Computed values

rev-vdW-DF2 predicts that the reaction cyclo[CH(SiH)CHCHCHCH]* → cyclo[CH(Si)CHCHCHCH]* + H* on Si-terminated HfSi(210) (axes b < c < a) (remark: this method missed its lab check) has an activation energy from the adsorbed reactant of 0.59 eV.
PBEsol on HSE06 geometries gives the (C_O + Sr_Zr) complex in m-zirconia (charge +1, spin 1/2, on the O site with 3 Zr at a mean 2.09 Å, about C1 symmetry, nucleus: Sr with 6 O at 2.31 to 2.44 Å and 1 C at 2.54 Å, part of the defect, 2.54 Å from the atom with the most spin) (remark: this charge is never the stable one) an electric quadrupole coupling constant of strontium-87 of 82.7 MHz and a Voronoi spin population of the atom of 0.014 electrons.
DFT-HSE06 gives Bi on Si's site next to Se on Si's site in diamond cubic Si (Fd-3m) (net spin 0 μB at charge +1 and 1 μB at charge 0) (remark: it has rearranged away from the named sites) a charge-state transition level (0/+) referenced to the VBM of 1.01 eV and a charge-state transition level (0/+) under the CBM of 0.13 eV.
DFT-r2SCAN predicts that a Ga atom (bonded to 6 O at 1.91 to 2.29 Å) in amorphous In-Ga oxide (In:Ga = 1:2) (defect-free, quenched sample 3) (remark: such values missed their lab check; a learned potential made the glass) has a C_Q (e²qQ/h) of ⁷¹Ga of -7.8 MHz and an electric field gradient asymmetry parameter of 0.49.
DFT-HSE06 predicts that a Be_Ga center in monoclinic gallium oxide (4-coordinate Ga site, mean Ga–O bond length 1.84 Å, spin-only moments 2 μB (charge +1) and 1 μB (charge 0)) (remark: the same atoms are lower as another defect) has a ΔQ in the one-dimensional configuration coordinate diagram (+1/0) of 2.53 amu^½ Å and a largest shift in atomic position between the relaxed +1 and 0 charge states of 0.25 Å.
transition-state theory with Eckart tunneling on ωB97M-V//ωB97X-D3(BJ) gives the gas-phase protolysis Hf(N(CH3)2)3Cp + CH3OH → Hf(N(CH3)2)2(CH3O)Cp + HN(CH3)2 (remark: this method missed its lab check on rates; a lower saddle may exist; overstated, as the saddle lies below the reactants) a common logarithm of the high-pressure limiting rate coefficient in cm³ molecule⁻¹ s⁻¹ at 100 °C of -13.0, a common logarithm of the high-pressure limiting rate coefficient in cm³ molecule⁻¹ s⁻¹ at 200 °C of -13.6, a common logarithm of the high-pressure limiting rate coefficient in cm³ molecule⁻¹ s⁻¹ at 300 °C of -13.9 and a common logarithm of the high-pressure limiting rate coefficient in cm³ molecule⁻¹ s⁻¹ at 400 °C of -14.1.
G0W0@ωB97X-D3(BJ)//ωB97X-D3(BJ) gives gaseous MoMeCl (name: chloro(methyl)molybdenum) (remark: not checked against measurements) an IE of occupied level 7, numbered from the top with degenerate levels merged of 11.7 eV, an IE of occupied level 8, numbered from the top with degenerate levels merged of 12.2 eV, an IE of occupied level 9, numbered from the top with degenerate levels merged of 12.4 eV, an IE of occupied level 10, numbered from the top with degenerate levels merged of 14.2 eV, an IE of occupied level 11, numbered from the top with degenerate levels merged of 21.9 eV and an IE of occupied level 12, numbered from the top with degenerate levels merged of 23.7 eV.
LAK on r2SCAN geometries predicts that SiGe (F-43m) at 6.25% V occupancy of the Ge site (1.5×10²¹ V atoms per cm³) (ordered alloy, periodically repeated neutral dopants, lattice constants fixed at the undoped r2SCAN values, no SOC) (remark: not checked against measurements) has a M_tot per dopant of 2.45 μB, a μ(V) of 2.06 μB and a magnetic moment on the ligands of V of -0.08 μB.
DD-PBE0 on HSE06 geometries predicts that an Au_Si center in 4H-silicon carbide (P63mc) (4H polytype, charge +1, spin 1, on the hexagonal site of Si, about Cs symmetry, nucleus: C with 3 Si at 1.86 Å and 1 Au at 2.14 Å, with the most spin) (remark: the ground state is unsure) has an A_iso(¹³C) of 19.6 MHz, a dipolar ¹³C hyperfine coupling constant T (A∥ = a_iso + 2T) of 16.3 MHz and a Voronoi spin population of the atom of 0.369 electrons.
optB86b-vdW on r2SCAN geometries gives Pt migration by the vacancy mechanism in HfB2 (P6/mmm) (on Hf's site, paired with a vacancy of Hf) (remark: not checked against measurements; may not be converged with the cell's size) a solute–vacancy binding enthalpy at 0 K (positive when the pair is bound) of 0.50 eV.
DFT-r2SCAN predicts that vacancy-mediated migration of Bi in tantalum diboride (P6/mmm) (substitutional on the Ta site, paired with V_Ta) (remark: not checked against measurements; the ideal crystal is unstable in this method; activation energies built on it missed their lab check) has a barrier to migration parallel to the (001) plane of 5.86 eV, an upper bound on the 3D migration barrier of 7.53 eV and a maximum saddle-point energy of the dopant-moving jumps, with the lowest dopant–vacancy pair as zero of 2.20 eV.
DFT-r2SCAN gives Ta migration by the interstitial mechanism in Ti3SiC2 (P63/mmc) a QTAIM charge of Ta in the ground-state configuration of 1.52 e, a magnetic moment of Ta in the lowest-energy state of 0.02 μB, a relaxation volume in the lowest-energy state of 16.1 Å³, a minimum Ta-C distance in the ground state of 2.13 Å and a minimum Ta-Si distance in the ground state of 2.70 Å.
r2SCAN+rVV10 predicts that the band of the Si-O stretch of O bonded to Hf and Si (one mode per cell) at the reacting site before the step O-Hf(C5H5)(OH)2* + H2O → O-Hf(OH)3* + CpH (earlier: HfCp(NMe2)3 binds at O-H and loses NMe2 as HNMe2, then H2O replaces the grafted group's NMe2 with OH, releasing HNMe2 (twice)) on (101)-oriented alpha-cristobalite SiO2 with 4.9 Q3 Si-OH surface sites per nm² (in-plane cell area of 1.6 nm²) (remark: not checked against measurements) has an infrared band strength per cell for out-of-plane polarisation of 250 km/mol.
RPBE//rev-vdW-DF2 predicts that CH2CHCHCH2 on the Al-terminated (10-11) surface of Ni2Al3 (remark: the same calculation in rev-vdW-DF2 missed its lab check on binding energies) has a harmonic Gibbs free energy of adsorption at 10 Pa and 200 °C of -0.33 eV, a harmonic Gibbs free energy of adsorption at 10 Pa and 300 °C of -0.04 eV and a harmonic Gibbs free energy of adsorption at 10 Pa and 400 °C of 0.23 eV.
harmonic transition-state theory on rev-vdW-DF2 predicts that the reaction SiH3Cl* → SiH3* + Cl* on Si-terminated tetragonal MoSi2(112) precovered with 4.0 N(CH3)2 per nm² (in-plane cell area 1.24 nm²) (remark: this method missed its lab check on clean surfaces' barriers; an adsorbed state may be short-lived; the barrier may be too low, as DFT didn't follow the whole path) has a log10 of the reverse rate coefficient in s⁻¹ per surface site at 300 °C, for unit coverages of the reacting species of -4.3.
ωB97X-D3(BJ) predicts that the gas-phase ligand exchange Ta((CH3)3CN)(N(CH3)2)3 + SiH2Cl2 → Ta((CH3)3CN)(N(CH3)2)2Cl + SiH2ClN(CH3)2 has a reacting Ta-N bond length in reactant 1 of 2.00 Å, a Mayer bond order of the reacting Ta-N bond in the first reactant of 1.06, an atomic charge of Ta in the first reactant from Hirshfeld population analysis of 0.67 e, a separation between the Si and Cl atoms of the second reactant's reacting bond of 2.04 Å, a MBO(Si–Cl) for the reacting bond in the second reactant of 1.18 and a Hirshfeld charge at the Si center of the second reactant of 0.35 e.
r2SCAN on HSE06 geometries predicts that a Ni_Hf center in zircon-type hafnium silicate (charge -1, spin 3/2, about Cs symmetry, nucleus: O with 1 Si at 1.62 Å, 1 Hf at 2.10 Å and 1 Ni at 2.13 Å, 2.13 Å from the atom with the most spin, mean of 2 alike) (remark: in a test radical the isotropic part was over 25% off the all-electron value) has a Fermi contact hyperfine coupling a_iso of ¹⁷O of -20.3 MHz and an A_dip(¹⁷O) (A∥ = A_iso + 2A_dip) of -10.1 MHz.
ωB97X-D3(BJ) predicts that the gas-phase abstraction Rh(EtCp)(cod) + CH3 → Rh(cyclo[C(CH2CH2)CHCHCHCH])(cod) + CH4 (cod: 1,5-cyclooctadiene) has a reaction entropy change ΔS at 298 K and a pressure of 1 bar of 3.1 J/(mol K) and a ΣZPE(products) − ΣZPE(reactants) of -0.3 kJ mol⁻¹.
PBEsol on HSE06 geometries gives a Pt_Ge center in diamond-cubic germanium (at the measured lattice, charge +1, spin 1/2, about C3v symmetry, nucleus: Ge with 4 Ge at 2.45 Å, 6.14 Å from the atom with the most spin, mean of 3 alike) (remark: sensitive to the k-mesh) a Voronoi spin population of the atom of 0.024 electrons.
PBEsol on HSE06 geometries predicts that the (Si_Ga + Va_Ga) complex in zinc-blende gallium arsenide (F-43m) (charge 0, spin 1, about C1 symmetry, nucleus: As with 1 Si at 2.36 Å and 2 Ga at 2.46 to 2.48 Å, 3.9 Å from the atom with the most spin) (remark: the ground state is unsure) has a Voronoi spin population of the atom of 0.069 electrons.
DFT-r2SCAN gives a W_In center in ordered In0.25Al0.75As (P-43m) (chemically ordered alloy) (remark: this charge state isn't settled) a tungsten Bader net charge at a total defect charge of 0 of 0.89 e and a tungsten Bader net charge at a total defect charge of -1 of 0.72 e.
DFT-HSE06 gives the (B_Ga + Li_Ga) complex in wurtzite gallium nitride (charge -1, spin 1/2, about C1 symmetry, nucleus: N with 1 B at 1.61 Å and 2 Ga at 2.01 to 2.02 Å, with the most spin) a ¹⁴N HFC principal value Aii (lowest in magnitude) of -4.46 MHz, an intermediate-magnitude principal value of the ¹⁴N hyperfine tensor of -5.45 MHz, a ¹⁴N HFC tensor principal value of greatest magnitude of 109 MHz and a core-polarization contribution to the ¹⁴N isotropic hyperfine coupling constant of -38.7 MHz.
DFT-r2SCAN gives sulfur trapped by the tungsten vacancy in tungsten carbide (P-6m2) (sulfur absorbed from gaseous S2 at a site bordered by 2 C, counting the cost of creating the vacancy by moving one W to its elemental phase) (remark: not checked against measurements) a dissolution energy neglecting zero-point vibrations of 6.29 eV and an E_sol (with ZPE) of 6.32 eV.
r2SCAN molecular dynamics predicts that one impact of a neutral 25 eV F atom on pristine TiN(100) (at normal incidence, trajectory 1.08 Å from the outermost N and 1.12 Å from Ti lying 0.2 Å below the top, 0 K substrate, depths referenced to the uppermost host atom, positive downward, negative above it) (remark: one trajectory, not a mean) has a projectile KE after 0.5 fs of 27.99 eV, a projectile KE after 4.3 fs of 28.56 eV, a projectile KE after 8 fs of 27.71 eV, a projectile KE after 11.9 fs of 19.62 eV, a projectile KE after 14.8 fs of 9.42 eV and a projectile KE after 18.8 fs of 7.03 eV.